Computed values

crystal & system & method & remark & result \\
\hline
W(110) with adsorbed NH$_{2}$ and no other surface species or termination layer & non-dissociative adsorption, θ = 0.88 nm⁻² & rev-vdW-DF2 & the same calculation in r2SCAN+rVV10 missed its lab check; at best metastable, as a reacted form is lower in r2SCAN+rVV10 & energy of adsorption, negative when adsorption is favorable -3.95 eV \\
AsH$_{3}$ on amorphous SiO$_{2}$ with 4.1 Si-CH$_{3}$ groups/nm² & non-dissociative adsorption, θ = 0.69 nm⁻² & HSE06-D3//r²SCAN+rVV10 & not checked against measurements; one small patch, and a learned potential made the glass & energy of adsorption, negative when adsorption is favorable -0.42 eV \\
WF6 adsorbed on β-Si3N4(0001) with 6.0 NH2 and 6.0 NH per nm² & coverage 0.67 per nm², intact & HSE06-D3//r²SCAN+rVV10 & not checked against measurements & energy of adsorption, negative when adsorption is favorable -1.05 eV \\
atomic Br adsorbed on bare NiSi(010), in the setting Pnma, whose b is the shortest axis & 0.89/nm² coverage & r²SCAN+rVV10 & not checked against measurements; the thin slab distorts; the surface is metastable, as it has a lower form & energy of adsorption, negative when adsorption is favorable -3.41 eV; adsorption energy E$_{ads}$, with ½ E(Br$_{2}$) as the adsorbate reference -2.24 eV \\